Calculated properties

compound	space group	case	theory	activation energy for zinc migration by the vacancy mechanism along the most favourable path, from a machine-learned interatomic potential [eV]
NbZn$_{2}$Al	P4/mmm	ion: Zn, by: vacancy, directions: 1	a learned potential (on structures that it relaxed and DFT didn't)	1.06